Task: estimate the r2SCAN, against HSE06's band edges result for a Se interstitial in anosovite-type Ta3N5.
Answer: donor energy level below the bottom of the conduction band 1.02 eV

Q: What does r2SCAN give for the (01-12) surface of geikielite (MgTiO3) [No. 148]?
A: The γ_surf is 1.3 J m⁻².

Task: estimate the r2SCAN result for BaGe(AsO4)2 [No. 12].
Answer: Wulff shape elongation 1.09, Wulff shape flatness 1.299, fraction of the Wulff shape covered by the predominant {hkl} family 57 %, average surface energy of the equilibrium crystal shape 0.67 J m⁻², formation energy E_f of 5 nm NPs -1.811 eV atom⁻¹ and degree of sphericity of the equilibrium crystal habit 0.86

Task: estimate the r2SCAN result for Ni4SiP [Pnma].
Answer: volume per atom 11 Å3/atom

Q: What does r2SCAN give for a neutral Se vacancy defect in Tl3ErSe3 [No. 148] (μ_Se at the Se-rich limit)?
A: The E_form is 3.2 eV.

Task: estimate the HSE06 result for LaSc3Se6 [No. 11].
Answer: calculated direct gap E_g^dir 1.04 eV, volumetric mass density 5.14 g/cm3 and signed distance to the hull of all other phases (positive above) 34 meV atom⁻¹

Task: estimate the r2SCAN result for Zr2V3Si4 [No. 62].
Answer: average surface energy of the equilibrium crystal shape 2.27 J m⁻², fraction of the Wulff shape covered by the predominant {hkl} family 19 %, Wulff shape flatness 1.037, Wulff shape elongation 1.01, degree of sphericity of the equilibrium crystal habit 0.96 and formation energy E_f of 5 nm NPs -0.561 eV atom⁻¹

Task: estimate the r2SCAN+rVV10 result for the (010) surface of Co4Pt [P21/m].
Answer: γ_surf 2.4 J m⁻²

Q: What does the study of adsorption in HSE06+D4 (starting from r2SCAN's structures) give for the (010) surface of Cu2ZnIn2S5 [No. 8]?
A: The ΔE_S* (HSE06+D4) is 0.28 eV.

Q: What does r2SCAN+rVV10 give for the (211) surface of K2CuCl5 [No. 107] (remark: may be polar)?
A: The γ_surf is 0.3 J m⁻².

Task: estimate the r2SCAN result for CuGa2AsTe2 [No. 119].
Answer: volume per atom 26 Å3/atom

Q: What does r2SCAN+D4 give for As2TeSe6 [No. 12]?
A: The modulus of rigidity is 16 GPa and the E is 41 GPa.

Task: estimate the r2SCAN+rVV10 result for the (102) surface of LaIr2As2 [No. 129].
Answer: electron work function 4.2 eV

Task: estimate the r2SCAN result for the (110) surface of inverse spinel NiFe2O4 [No. 74].
Answer: ionization potential 5.0 eV

Q: What does r2SCAN+rVV10 give for KBa2I5 [No. 14]?
A: The bulk modulus is 17 GPa.

Task: estimate the r2SCAN+rVV10 result for Ce4Te3S4 [No. 5] (remark: the magnetic order is undecided).
Answer: largest site-resolved magnetic moment 1.00 Bohr magnetons, magnetisation μ_0M 0.00 T, absolute DOS spin polarization at E_F 4 % and min(E_non-FM) − E_FM -1 meV per magnetic atom

Task: estimate the r2SCAN+rVV10 result for Cr2NbO8 [C2/m].
Answer: formation energy from the elements -2.1 eV atom⁻¹

Q: What does the study of doping limits (r2SCAN, against HSE06's band edges) give for K2ZnTiO4 [No. 29]?
A: The n-type doping limit below the conduction band minimum is 1.11 eV.

Task: estimate the r2SCAN result for the (01-18) surface of Y4Se3S [R-3m].
Answer: NH3 adsorption energy ΔE_ads in the molecular state from r2SCAN -0.93 eV

Task: estimate the r2SCAN result for Fe4Ni [No. 69].
Answer: ΔE for the lowest-energy site swap of two unlike atoms -0.34 eV

Q: What does r2SCAN give for ScNi3Pt4 [No. 139]?
A: The bulk modulus is 207 GPa.

Task: estimate the r2SCANh result for YBi7Ge6O24 [No. 146].
Answer: volume per atom 15 Å3/atom

Q: What does TASK give for ZnGaAlTe4 [No. 82]?
A: The calculated E_g,dir^TASK − E_g,fund^TASK is 0.21 eV.

Task: estimate the HSE06 with spin-orbit coupling where it matters, at 300 K result for CdAlSbTe [No. 160].
Answer: HSE06 hole DOS mass 0.34 m₀

Task: estimate the r2SCAN+U, scaled to measurement result for CaSnO3 [No. 63].
Answer: E_em(Mn²⁺) from r²SCAN+U 1.92 eV

Task: estimate the r2SCAN+rVV10 result for Ra3Bi2O [No. 63].
Answer: net spin moment 0.0 Bohr magnetons per atom

Q: What does r2SCAN+rVV10 give for ScTaGe [No. 139]?
A: The modulus of rigidity is 48 GPa and the E is 127 GPa.

Task: estimate the PBEsol result for LiRh2Si2 [No. 127].
Answer: volumetric mass density 6.73 g/cm3, signed distance to the hull of all other phases (positive above) -10 meV atom⁻¹ and density of states at the Fermi energy 0.23 per eV per atom

Task: estimate the r2SCAN result for the (114) surface of Cr5B3 [I4/mcm] (no spin).
Answer: γ_surf 3.7 J m⁻²

Q: What does r2SCAN+rVV10 give for Tl2SnAs2O6 [No. 166]?
A: The bulk modulus is 66 GPa.

Task: estimate the r2SCAN+rVV10 result for NiV9O15 [P-1].
Answer: volumetric mass density 5.12 g/cm3, signed distance to the hull of all other phases (positive above) 25 meV atom⁻¹ and atomisation energy per atom 6.27 eV atom⁻¹

Q: What does r2SCAN+rVV10 give for Hf5CuSb3 [No. 193]?
A: The modulus of rigidity is 77 GPa and the E is 194 GPa.